We ran an optimally tuned hybrid (PBE-based, with a spin-orbit correction) on monoclinic Cd2ZnSe3 (No. 9) and found that its calculated excess of the least direct gap over the band gap, by the optimally tuned hybrid is 0.00 eV.
We ran an optimally tuned hybrid (PBE-based, with a spin-orbit correction) on orthorhombic KLaCu2Sb2S6 (No. 31) and found that its calculated excess of the least direct gap over the band gap, by the optimally tuned hybrid is 0.05 eV.
When orthorhombic Sr3SiO (No. 62) is calculated with an optimally tuned hybrid (PBE-based, with a spin-orbit correction), the calculated excess of the least direct gap over the band gap, by the optimally tuned hybrid is 0.00 eV.
We ran an optimally tuned hybrid (PBE-based, with a spin-orbit correction) on tetragonal MgSnN2 (magnesium tin nitride) (No. 115) and found that its calculated excess of the least direct gap over the band gap, by the optimally tuned hybrid is 0.00 eV.
We ran an optimally tuned hybrid (PBE-based, with a spin-orbit correction) on rock-salt SrO (Fm-3m) and found that its calculated excess of the least direct gap over the band gap, by the optimally tuned hybrid is 0.08 eV.
We ran an optimally tuned hybrid (PBE-based, with a spin-orbit correction) on Li3Ti3Ta5Ir8Si8 (Pmm2) and found that its calculated excess of the least direct gap over the band gap, by the optimally tuned hybrid is 0.25 eV.
We ran an optimally tuned hybrid (PBE-based, with a spin-orbit correction) on monoclinic Mg2Cd2Te3Se (No. 5) and found that its calculated excess of the least direct gap over the band gap, by the optimally tuned hybrid is 0.00 eV.
We ran an optimally tuned hybrid (PBE-based, with a spin-orbit correction) on 3R delafossite YCuO2 and found that its calculated excess of the least direct gap over the band gap, by the optimally tuned hybrid is 0.09 eV.
We ran an optimally tuned hybrid (PBE-based, with a spin-orbit correction) on monoclinic TlSbO4 (No. 13) and found that its calculated excess of the least direct gap over the band gap, by the optimally tuned hybrid is 0.40 eV.
We ran an optimally tuned hybrid (PBE-based, with a spin-orbit correction) on tetragonal LiTlCuInS4 (No. 82) and found that its calculated excess of the least direct gap over the band gap, by the optimally tuned hybrid is 0.00 eV.
We ran an optimally tuned hybrid (PBE-based, with a spin-orbit correction) on monoclinic lanthanum orthotantalate (No. 14) and found that its calculated excess of the least direct gap over the band gap, by the optimally tuned hybrid is 0.11 eV.
We ran an optimally tuned hybrid (PBE-based, with a spin-orbit correction) on monoclinic Al7Sb2Te8 (No. 5) and found that its calculated excess of the least direct gap over the band gap, by the optimally tuned hybrid is 0.00 eV.
We ran an optimally tuned hybrid (PBE-based, with a spin-orbit correction) on bismuthinite (Bi2S3) (Pnma) and found that its calculated excess of the least direct gap over the band gap, by the optimally tuned hybrid is 0.04 eV.
We ran an optimally tuned hybrid (PBE-based, with a spin-orbit correction) on orthorhombic Ag2CdGeSe2S2 (No. 42) and found that its calculated excess of the least direct gap over the band gap, by the optimally tuned hybrid is 0.00 eV.
We ran an optimally tuned hybrid (PBE-based, with a spin-orbit correction) on orthorhombic Li2CdSiSe4 (No. 31) and found that its calculated excess of the least direct gap over the band gap, by the optimally tuned hybrid is 0.00 eV.
When tetragonal ZnCl2 (zinc(II) chloride) (No. 136) is calculated with an optimally tuned hybrid (PBE-based, with a spin-orbit correction), the calculated excess of the least direct gap over the band gap, by the optimally tuned hybrid is 0.00 eV.